Computed values

We ran DFT-PBE on the (110) surface of diamond-cubic Ge (Fd-3m) (8.1 Å film, hydrogen-capped) and found that its distance between the film's outermost nuclei other than H is 6.004 Å and its shortest distance between two atoms other than H is 2.470 Å.